Calculated properties

Crystal, Space group, Theory, Mean atomic volume [Å³/atom]
Cd2Zn3Se5, R3m, r²SCAN, 25.1